Task: estimate the TASK result for OsPS (No. 14).
Answer: calculated excess of the least direct gap over the band gap in TASK 0.41 eV

Task: estimate the r2SCAN+rVV10 result for pyrochlore cadmium pyroniobate.
Answer: net magnetic moment 0.00 μB per atom

Q: What does PBE give for a RbBa₄Au₅(010) slab (No. 63)?
A: The surface energy is 0.08 J/m².

Q: What does VASP (PBEsol with hybrid band edges) give for InSe, doped with 10^17.6 cm⁻³ Zn, grown at 350 °C with anion share 0.75?
A: The log10 of the holes per cm³ is 14.83.

Q: What does r2SCAN give for interstitial O in 2H-YCuO2 (P63/mmc)?
A: The binding energy of one added O atom is 1.23 eV, the volume that one added O atom takes up is -2.3 Å³, the change of the cell's net moment with one O atom added is 2 μB and the size of the change of volume on adding one O atom is 2.3 Å³.

Task: estimate the r2SCAN result for LiCuSe (P4/nmm).
Answer: volume 15.8 Å³ per atom

Task: estimate the r2SCAN result for an interstitial hydrogen atom in Mo₃Ge₄Si₂ (No. 139).
Answer: binding energy of one added H atom -0.79 eV, volume that one added H atom takes up 3.3 Å³ and change of the cell's net moment with one H atom added 0.00 μB

Q: What does VASP (PBEsol with hybrid band edges) give for CuI grown at 290 °C and anion share 0.85 with Li and Cd doping concentrations of 10^15.1 and 10^15 cm⁻³?
A: The log10 of the holes per cm³ is 19.10, the acceptor level is 0.150 eV, the log10 of the compensating charge per cm³ is 17.45, the log10 of the solubility per cm³ is 21.35 and the supersaturation is -0.537 eV.

Task: estimate the DD-r2SCANH result for KScO₂ (No. 166).
Answer: calculated band gap 6.72 eV

Q: What does HSE06+D3 give for HgGa₂Se₂S₂ (No. 5)?
A: The net magnetic moment is 0.00 μB per atom.

Q: What does our DFT code (r2SCAN, Freysoldt) give for HfO₂:Sc with a 3-fold VO beside the dopant (Δμ(O) = −2.6 eV)?
A: The relaxation energy of the first electron is 1.06 eV, the optical depth of the first electron is 2.55 eV and the binding energy is 0.863 eV.

Task: estimate the HSE06 result for NpO3 (I4/mcm).
Answer: calculated band gap 3.53 eV

Task: estimate the HSE06 result for ScInSeBr₂ (No. 62).
Answer: calculated band gap 2.11 eV

Task: estimate the r2SCAN result for Mn₄Al₅Bi (No. 129).
Answer: volume 16.5 Å³ per atom

Task: estimate the VASP (mBJ) result for 0.5 µm of AlGaAs2, doped to 1e15 cm⁻³.
Answer: breakdown voltage 22.9 V, electrons' drift velocity at breakdown 0.522 10⁷ cm/s and field at which holes ionise 10⁴ times per cm 0.456 MV/cm

Q: What does r2SCAN give for Na3CuF4 (P-3m1)?
A: The electronic permittivity by r2SCAN is 2.44.